Computed values

When naldrettite (Pd2Sb) is calculated with r2SCAN, the bulk modulus is 138 GPa.
We ran PBEsol on the copper silicide Cu5Si (space group P-62m) and found that its mean surface energy of the equilibrium shape is 1.53 J/m², its share of the equilibrium shape on its main form of face is 43 %, its flatness of the equilibrium shape is 1, its elongation of the equilibrium shape is 1.1, its sphericity of the equilibrium shape is 0.93 and its formation energy of a 5 nm particle is 0.050 eV per atom.
When 3R-CaSi2 (space group R-3m) is calculated with r2SCAN, the shear modulus is 51 GPa and the Young's modulus is 121 GPa.
We ran r2SCAN on Cr3N (space group C2221) and found that its net magnetic moment is 0.00 μB/atom.